Calculations on orthorhombic Ni$_{2}$Co$_{2}$GeSi$_{3}$ [Fmm2, #42] with DFT-PBEsol yield a magnetic moment of 0.08 Bohr magnetons per atom.
With HSE03, we obtain for a (110) slab of tetragonal ZnPt$_{4}$Fe [P4/mmm, #123] (film thickness 7.7 Å) a magnetic moment of 0.71 Bohr magnetons per atom.
With DFT-HSE06, we obtain for orthorhombic CrTl$_{2}$FCl$_{3}$ [Immm, #71] a magnetic moment of 0.57 Bohr magnetons per atom.
Calculations on a (11$\bar{2}$0) slab of rhombohedral Cu$_{2}$AgNi [R$\bar{3}$m, #166] (film thickness 5.2 Å) with DFT-r2SCAN yield a magnetic moment of 0.15 Bohr magnetons per atom.
With LDA+U, we obtain for a (001) slab of cubic InCo$_{4}$O$_{8}$ [F$\bar{4}$3m, #216] (film thickness 12.2 Å) a magnetic moment of 0.14 Bohr magnetons per atom.
With SOGGA, we obtain for a sheet of orthorhombic GaCrSe$_{3}$ [Cmc2$_{1}$, #36] (2-layer stack) a magnetic moment of 0.60 Bohr magnetons per atom.
Calculations on a (100) slab of tetragonal RuMnCaGe$_{2}$ [I$\bar{4}$m2, #119] (film thickness 4.0 Å) with DFT-PBEsol yield a magnetic moment of 0.74 Bohr magnetons per atom.
With DFT-r2SCAN, we obtain for a (100) slab of orthorhombic Al$_{2}$PdFe$_{2}$B$_{2}$ [Cmmm, #65] (film thickness 4.3 Å) a magnetic moment of 0.66 Bohr magnetons per atom.
With BEEF-vdW, we obtain for a (11$\bar{2}$0) slab of rhombohedral Al$_{4}$RhIr$_{2}$Ti [R$\bar{3}$m, #166] (film thickness 10.7 Å) (remark: not the ground state) a magnetic moment of 0.05 Bohr magnetons per atom.
With DFT-PBEsol, we obtain for a (110) slab of tetragonal Pd$_{4}$MnTi$_{3}$ [P4/mmm, #123] (film thickness 4.4 Å) (remark: doubtful) a magnetic moment of 0.03 Bohr magnetons per atom.
With DFT-r2SCAN, we obtain for a (110) slab of tetragonal Ga$_{5}$Co$_{4}$Mn [P4/mmm, #123] (film thickness 7.9 Å) a magnetic moment of 0.53 Bohr magnetons per atom.
With DFT-HSE06, we obtain for a (11-20) film of Cu$_{2}$RhBa (ca. 8 Å thick, in the ordered crystal's own setting, outermost Cu sites occupied by Ni) (remark: doubtful: the run may have ended in a false, metastable or unconverged electronic or spin state) a magnetic moment of 0.25 Bohr magnetons per atom.
With DFT-PBEsol, we obtain for the (11-20) surface of BaRhBiO6 [P312] (5.4 Å film) a magnetic moment of 0.00 Bohr magnetons per atom.
Calculations on a (0001) slab of D019 PtCo$_{3}$ [P6$_{3}$/mmc, #194] (film thickness 8.2 Å) with r2SCAN+rVV10 yield a magnetic moment of 1.56 Bohr magnetons per atom.
Calculations on a (100) slab of tetragonal GaNiPdMn [I$\bar{4}$m2, #119] (film thickness 7.6 Å) with MGGAC yield a magnetic moment of 1.22 Bohr magnetons per atom.
With DFT-HSE06, we obtain for a sheet of trigonal NiSn$_{2}$F$_{6}$ [P$\bar{3}$, #147] (layer count 1) a magnetic moment of 0.22 Bohr magnetons per atom.
With DFT-PBEsol, we obtain for cubic Pb$_{4}$Co$_{11}$Si [Pm$\bar{3}$m, #221] a magnetic moment of 0.79 Bohr magnetons per atom.
Calculations on TiNbCo16 [C2/m] with mBEEF (remark: doubtful) yield a magnetic moment of 1.33 Bohr magnetons per atom.
Calculations on a (10$\bar{1}$0) slab of hexagonal NiCsI$_{3}$ [P6$_{3}$/mmc, #194] (film thickness 6.8 Å) with DFT-r2SCAN (remark: not the ground state) yield a magnetic moment of 0.40 Bohr magnetons per atom.
Calculations on Mn4Co8Al2SnSi [C2/m] with SOGGA yield a magnetic moment of 1.13 Bohr magnetons per atom.
With DFT-PBEsol, we obtain for Pt4CoNiCu8 [P2/m] a magnetic moment of 0.15 Bohr magnetons per atom.
Calculations on the (100) surface of MoCo3 [Pmmn] (8.0 Å film) with DFT-r2SCAN (remark: doubtful) yield a magnetic moment of 0.69 Bohr magnetons per atom.
Calculations on Fe2Ni7 [P-31m] with r2SCAN+rVV10 yield a magnetic moment of 1.20 Bohr magnetons per atom.
Calculations on monoclinic Fe$_{5}$MnNi$_{6}$ [Cm, #8] with DFT-PBEsol yield a magnetic moment of 1.59 Bohr magnetons per atom.
Calculations on a sheet of monoclinic MoZrTi$_{2}$Se$_{8}$ [C2/m, #12] (2-layer stack) with DFT-r2SCAN yield a magnetic moment of 0.18 Bohr magnetons per atom.
With DFT-PBEsol, we obtain for HfMnAu4 [P4/mmm] a magnetic moment of 0.66 Bohr magnetons per atom.
With rVV10, we obtain for orthorhombic CrCuCoS$_{4}$ [P222, #16] a magnetic moment of 0.28 Bohr magnetons per atom.
With r2SCAN+rVV10, we obtain for monoclinic FeTa$_{2}$O$_{6}$ (iron(II) tantalate) [C2/m, #12] a magnetic moment of 0.44 Bohr magnetons per atom.
Calculations on a (001) slab of orthorhombic Ni$_{3}$Rh$_{2}$ [Immm, #71] (film thickness 19.2 Å) with HSE12s (remark: doubtful: the cells may be in different spin or electronic states, so their differences needn't come from the stated change) yield a magnetic moment of 1.10 Bohr magnetons per atom.
With DFT-HSE06, we obtain for a (11$\bar{2}$0) slab of trigonal MnLiKCl$_{6}$ [P312, #149] (film thickness 9.3 Å) a magnetic moment of 0.33 Bohr magnetons per atom.
Calculations on tetragonal Ni$_{8}$Hf [I4/mmm, #139] with vdW-DF-C09 yield a magnetic moment of 0.19 Bohr magnetons per atom.
Calculations on the (110) surface of Fe2CoPtNi2 [P4mm] (7.3 Å film) with HISS yield a magnetic moment of 1.74 Bohr magnetons per atom.